DFT results

compound & case & theory & remark & core-level Y 3d5/2 binding energy (from the vacuum level of the adsorbate-free surface, calibrated to one measured line) [eV] \\
\hline
bixbyite Y$_{2}$O$_{3}$ exposing an adsorbate-free (111) plane & surface Y atom (bonded to 5 O, and to C of the adsorbate; 0.9 Å below the adsorbate-free surface's top heavy atom) beside reacted SiMe3Cl (split into C3H9Si (on O and Y) and Cl (on Y)), coverage 0.52 per nm² & HSE06 ΔSCF on r²SCAN+rVV10 geometries & its lab check passed, but had no case like this; its calibration, in a metal, may not carry over; other products may be lower; less sure for a transition metal in a compound & 161.29 \\